Simulation summary

[r²SCAN+D3(BJ)] C₃H₁₂GaN [#160], pressurized to 2 GPa (remark: doubtful): effective mass of electrons = 1.78 m₀